First-principles data

| Formula | Space group | System | Method | Remark | Result |
|---|---|---|---|---|---|
| HF with O=C(O)C(F)(F)Cl at 170 °C and 15000 Pa | - | - | B3LYP-D3(BJ) | the pressure is the additive's, beside 1,000 Pa of HF | oxide TS energy (with additive) 0.22 eV |
| NaBa$_{3}$TaO$_{6}$ | #167 | - | DFT (r2SCAN) | - | self-trapped hole level depth 1.92 eV; E$_{ST}$(h⁺) 0.68 eV |
| RbRh$_{2}$As$_{2}$(001) | #139 | another cut of the same face | DFT (PBE) | - | surface formation energy 0.4 J/m² |
| Ho2CuAuPb2 | P3m1 | - | DFT (r2SCAN) | 4f moments left out | net magnetic moment μ 0.0 Bohr magnetons per atom |